| compound | symmetry | system | method | remark | result |
|---|---|---|---|---|---|
| YMnC₂ | #194 | (112̄0) face, d_slab = 8.4 Å | GGA-PBEsol | doubtful: the result may have an error that comes from the set-up or the analysis | highest spin magnetic moment among all atomic sites 2.104 Bohr magnetons |
| BaGdO₃ | #167 | (101̄0) face, d_slab = 7.1 Å | GGA-PBEsol | - | mean NN distance 2.207 Å; slab thickness between the outermost nuclei 6.307 Å; separation of the closest pair of atoms 2.013 Å |
| TiIrCoGe | #119 | (100) face, d_slab = 9.6 Å | GGA-PBEsol | - | specific surface energy 2.44 J m-2 |
| TaSi2 | P3212 | La substituting for Ta, 1 in 9 | HSE06 | - | density of states within about 0.4 eV of the Fermi energy 0.223 states/eV per atom |
| Mo₂Sb₃ | #12 | point defect Sn_Sb (site 3 of 3), 1 of 18 replaced | HSE06 | doubtful: the average over energy may be far from the value at the Fermi level itself, and can even change the other way | density of states within about 0.4 eV of the Fermi energy 0.321 states/eV per atom |
| FeCo₂PtN | #123 | - | GGA-PBEsol | - | density of states within about 0.4 eV of the Fermi energy 0.950 states/eV per atom; spin polarization around the Fermi energy -52.34 %; highest spin magnetic moment among all atomic sites 2.473 Bohr magnetons |
| CuRhF₆ | #148 | - | rSCAN | - | highest spin magnetic moment among all atomic sites 0.923 Bohr magnetons |
| AlIn₂Ga₃PAs₅ | #146 | - | HSE06 | - | calculated E_gap 0.97 eV |